compound; space group; system; functional; remark; potential energy over the perfect crystal's (at the trajectory's highest frame) [eV]
Si₃N₄; -; N primary knock-on atom (PKA), β phase of Si₃N₄, site on a 3-fold axis coordinated by 3 Si, 182 atoms, T = 0 K, one 17.2 eV recoil event about 3° from the direction opposite one bonded neighbor, at 58° to a bond vector from the site and 92° to the c-axis, aimed 1.2 Å wide of the N atom 2.5 Å ahead; PBEsol on r²SCAN geometries; not checked against measurements; 13.53
aluminum oxide (Al₂O₃); -; O primary knock-on atom (PKA), corundum-type, 4-fold Al coordination, 190-atom cell, T = 0 K, single 32.6 eV recoil event along [1 -0.64 -0.36 -0.5], 54° from the vector to a bonded neighbor, aimed to pass 0.7 Å from the O atom 2.6 Å ahead; PBEsol on r²SCAN geometries; not checked against measurements; 24.41
Si; Fd3̄m; Si primary knock-on atom (PKA), PKA bonded to 4 Si, 144-atom supercell, T = 0 K, recoil about 3° off [111] and 3° from the direction to a bonded neighbor, impact parameter 0.1 Å with the Si atom 2.4 Å ahead, single trajectory at a PKA energy of 13.1 eV; r2SCAN; not checked against measurements; 10.68
SiC; F-43m; recoiling C atom, bonded to 4 Si, 184-atom cell at 0 K, kicked along [1 0.08 0.09], 55° from pointing at a bonded neighbour, on a line that passes 0.5 Å from the C atom 4.3 Å ahead, one trajectory after a recoil of 22.6 eV; r2SCAN; not checked against measurements; 18.70